LDA run on In-doped polar orthorhombic HfO2 (Pca2₁) with In on 6.25% of cation sites and charge-compensating vacancies on 1.56% of O sites, (111)-oriented film at +2% epitaxial strain, biaxial, one Hf30In2O63 special quasirandom structure, uniform switching through the t-phase (remark: the same calculation in r2SCAN+rVV10 missed its lab check; the tetragonal structure is distorted; real films switch at far lower fields) finished: intrinsic coercive field from the path's steepest slope (forward) = 13.1 MV/cm, intrinsic coercive field from the path's steepest slope (backward) = 15.0 MV/cm
RPBE run on a 3-atom Ni cluster on TiN(111), with a full layer of F in the places of the next N, unreacted with the surface (remark: the same calculation in r2SCAN+rVV10 missed its lab check; rests on an intact structure that is metastable against reacting with the surface; an idealized termination) finished: energy of the heaped or upright form less the flat-lying form = -0.28 eV
r²SCAN+rVV10 run on wurtzite-type Al0.86B0.14N(0001) capacitor with Nb-terminated NbN(111) electrodes at zero bias, single-domain film of 8 cation layers, zigzag-chain ordering of the minority cation, NaCl-type NbN coherently strained to the film (remark: not checked against measurements; an electrode reconstructed; an interface reacted) finished: out-of-plane zero-field polarization of the structure in the film's middle (counted from the layered hexagonal structure) = 140.0 μC/cm², electric displacement field in the film's middle = 141.1 μC/cm², out-of-plane strain in the film's middle (relative to the bulk at the same in-plane lattice) = 0.2 %
HSE06 run on C (space group Fd-3m), Ge on C's site next to interstitial C, charge -1, spin 1/2, about Cs symmetry, nucleus: C with 3 C at 1.40 to 1.44 Å and 1 Ge at 1.81 Å, 1.4 Å from the atom with the most spin finished: isotropic ¹³C hyperfine coupling a = -27.9 MHz, axial ¹³C hyperfine coupling b (A∥ = a + 2b) = -1.41 MHz, net spin on the atom (in its Voronoi cell) = -0.001 electrons, net s spin on the atom (in its PAW sphere) = -0.004 electrons, net p spin on the atom (in its PAW sphere) = -0.018 electrons
TASK run on H_i in the interfacial region of Si3N4 on Si(111), 2.4 Å into Si, measured from interface 2, 1 Si bonds (q = +1), 1 Si bonds (q = -1) (remark: one site in one model; one charge is only metastable; the same calculation in HSE06 missed its lab check) finished: transition level above valence band of Si (+1/0) = 1.42 eV, transition level above valence band of Si (+1/-1) = 1.16 eV
r²SCAN ΔSCF on r²SCAN+rVV10 geometries run on bare θ-TaN(0001), ending in Ta, C atom (in C4H12NSi; bonded to 3 H and N; one of 2 alike) of reacted SiMe3(NMe2) (split into C4H12NSi (on Ta), CH2 (on Ta) and H (on Ta)), coverage 1.12 per nm² (remark: not checked against measurements; the surface is metastable, as it has a lower form; other products may be lower) finished: core-level C 1s binding-energy shift (relative to C bonded to 3 H and N in gaseous SiMe3(NMe2), after adding the adsorbate-free surface's work function) = -0.39 eV, initial-state part of the C 1s shift (relative to C bonded to 3 H and N in gaseous SiMe3(NMe2), after adding the adsorbate-free surface's work function) = 1.82 eV, final-state (screening) part of the C 1s shift (relative to C bonded to 3 H and N in gaseous SiMe3(NMe2), after adding the adsorbate-free surface's work function) = -2.21 eV
PBEsol on HSE06 geometries run on wurtzite GaN (space group P63mc), Li on Ga's site next to S on N's site, charge +1, spin 1, about Cs symmetry, nucleus: Ga with 4 N at 1.94 to 1.95 Å, 3.53 Å from the atom with the most spin, mean of 2 alike finished: net spin on the atom (in its Voronoi cell) = -0.001 electrons
ωB97M-V//r²SCAN+rVV10 run on β-ZrF4(-111) slab, reaction Zr* + 4 F* + 3 HI(g) → Zr vacancy + ZrFI3(g) + 3 HF(g) at a top Zr atom (originally bonded to 6 F), 1.80 nm² slab cell (remark: r2SCAN+rVV10 missed its lab check on which materials etch) finished: overall reaction energy per atom removed = 3.80 eV
HSE06 run on zinc blende SiGe, Sn_Ge-H_i, an ordered alloy, charge 0, spin 1/2, about C3v symmetry, nucleus: Sn with 4 Si at 2.55 to 2.85 Å, part of the defect and with the most spin (remark: this charge is never the stable one; sensitive to the k-mesh; rough, as it's sensitive to the k-mesh; the isotropic part lacks core polarization) finished: principal ¹¹⁹Sn hyperfine value (smallest in size) = -1244 MHz, principal ¹¹⁹Sn hyperfine value (middle in size) = -1244 MHz, principal ¹¹⁹Sn hyperfine value (largest in size) = -2027 MHz
HSE06 on r²SCAN geometries run on amorphous oxide of In and Ga in the atomic ratio 1:5, O atom (bonded to 1 In and 2 Ga; 2.94 Å from the defect) at an O vacancy holding one H (charge -1; as H on metal; the missing O was bonded to 1 In and 2 Ga; nearest metals Ga at 1.3 Å, Ga at 1.8 Å, In at 2.4 Å, Ga at 3.1 Å and Ga at 3.6 Å) (remark: such values missed their lab check; a learned potential made the glass; the structure isn't a minimum in HSE06; it may ionize in a larger cell; metals trap two of the electrons, and in HSE06 such forms are almost never as stable as charge +1) finished: quadrupole coupling C_Q of ¹⁷O = 5.24 MHz
RPBE//rev-vdW-DF2 run on the reaction cyclo[CH2CH2CH2CH2CH2]* → cyclo[CH2CH2CH2CH2CH]* + H* on Pt(111) finished: energy of the transition state relative to the gas-phase reactant = 1.18 eV
r²SCAN run on alpha-Al2O3, Ca_Al-Zr_Al, charge 0, atom: Zr with 6 O at 2.02 to 2.08 Å, part of the defect finished: Bader charge of Zr (ground state) = 2.64 e
PBE0-D3(BJ)/SMD//B3LYP-D4 with no outer waters and a literature proton hydration energy run on the aqueous equilibrium [Hg(C2H5NO2)(OH)]⁺ + H2O ⇌ [Hg(C2H4NO2)(OH)(H2O)] + H⁺, ligand, in any protonation state: glycinate (remark: the same calculation in ωB97M-V/SMD missed its lab check; the method's mean absolute error on like measurements is 4.1 log units) finished: pKa at 25 °C = 3.7
RPBE run on W substituting for Al at the coincidence interface of Al3Sc(111) with N-terminated TiN(111), one solute atom per 0.87 nm², matched at 1:4 surface cells, rotated by 0°, TiN strained by -3.4% and -3.4% (remark: the same calculation in r2SCAN missed its lab check; an idealized interface, with no sites tried inside the TiN; a lower, rearranged form isn't counted; the conductor would break within itself first) finished: Rice-Wang change in the work of separation per solute atom (negative if embrittling) (solute on the Al3Sc fracture surface) = 0.28 eV
PBEsol run on 4H-SiC (space group P63mc), Ni on Si's site, 4H polytype, hexagonal (h) Si site, charge -2, 2 unpaired electrons (remark: from a small supercell, whose images affect the defect strongly; the force constants are rough; sensitive to a small gap between the defect's levels) finished: stretching force constant between Ni and C (the 4 nearest C) = 6.7 eV/Å²
HSE06 on r²SCAN+rVV10 geometries run on bilayer heterojunction with a PtS2 top layer and a polar CuBiP2S6 bottom layer, (√3×√3)R30° on (1×1), polar layer strained to fit, with PtS2 on its Cu-free face and its dipole pointing away from that face (remark: not checked against measurements) finished: calculated band gap = 2.3 eV
rev-vdW-DF2 run on atomic nitrogen incorporated interstitially in tetragonal WSi2 just below its Si-terminated (112) facet, most favorable subsurface site in the 2.15–4.3 Å depth range for the most weakly adsorbed atom at a coverage of 4.8 N atoms per nm² (4 per supercell), the rest left on the surface finished: largest displacement of a host atom (in the cell, from all its N atoms together) = 0.33 Å, strain energy of the host lattice (in the cell, from all its N atoms together) = 2.14 eV
PBEsol on r²SCAN geometries run on single La interstitial in densified amorphous SiO2, charge 0 e, most stable site in each amorphous cell, cell-averaged (remark: not checked against measurements; the glass is a bond-switching model) finished: solution energy (against bulk La) = 0.32 eV, solution energy (against a free La atom) = -4.43 eV
r²SCAN+rVV10 run on CdF2(111) surface, reaction Cd* + 2 F* + 2 Ga(NMe2)3(g) → Cd vacancy + Cd(NMe2)2(g) + 2 GaF(NMe2)2(g) at a top Cd atom (originally bonded to 7 F), 1.50 nm² slab cell (remark: this method missed its lab check on which materials etch) finished: overall reaction energy per atom removed = 4.64 eV
r²SCAN run on B1 MgO, Li_Mg-Vac_O, charge -1, atom: O with 5 Mg at 2.04 to 2.08 Å and 1 Li at 2.17 Å, 2.2 Å from the defect (remark: leaves out electrons in basins with no nucleus) finished: Bader charge of O (ground state) = -1.67 e, change in the Bader charge of O (from the perfect crystal) = 0.00 e
PBEsol run on hydroxylated (101) face of α-cristobalite SiO2 with 4.9 OH nm⁻² present as single silanols, band of the free O-H stretch of hydrogen-bonded OH2 bonded to Mg (one mode per cell) at the reacting site before the step Mg-O-H* + Hf(NMe2)4 → Mg-O-Hf(NMe2)3* + HNMe2 (earlier: MgCp2 binds at O-H and loses Cp as CpH, then H2O replaces the grafted group's Cp with OH, releasing CpH), 1.6 nm² per periodic cell (remark: not checked against measurements; other bonds also changed, which the equation doesn't show) finished: infrared intensity (per cell, field normal to the surface) = 36 km/mol
DD-r²SCAN run on monoclinic HfO2, Sr_Hf-Vac_O, ground-state configuration in each charge state (remark: not checked against measurements) finished: relaxation volume (charge -2, Fermi level at the valence band top) = 11.4 Å³, relaxation volume (charge -2, Fermi level at the conduction band bottom) = 8.9 Å³, slope of the formation energy with tensile biaxial strain in the (001) plane (charge -2, Fermi level at the valence band top) = -260 meV/%, slope of the formation energy with tensile strain under uniaxial stress along [100] (charge -2, Fermi level at the valence band top) = -136 meV/%
r²SCAN with semicore states run on amorphous oxide with a metal composition of In:Ga:Zn = 1:4:1, Ga atom (bonded to 5 O at 1.89 to 2.06 Å), pristine, quenched model 3 (remark: such values missed their lab check; a learned potential made the glass; the sign means little, as η is near 1) finished: quadrupole coupling C_Q of ⁷¹Ga = 13.9 MHz
RPBE//r²SCAN+rVV10 run on hydrogen-passivated Si(100)-2×1 surface with one H bonded to each dimer Si atom, reaction Si-H* + TaCl5 → Si-Cl* + TaHCl4 (ligand's swap with surface hydrogen), A_cell = 1.18 nm² (remark: not checked against measurements) finished: activation barrier (from the adsorbed state) = 1.01 eV, transition-state energy (relative to the separated reactants) = 1.40 eV, reverse barrier (from the adsorbed products) = 0.45 eV, overall barrier (largest rise from any state to a later one, desorption included) = 1.40 eV